Computed values

| crystal | space group | case | theory | near-Fermi-level density of states (DOS, window half-width ≈ 0.2 eV) [states/eV per atom] |
|---|---|---|---|---|
| monoclinic Ti2TaW2Mo4 | #12 | (001) surface plane, 13.4-Å-thick slab | PBEsol | 0.887 |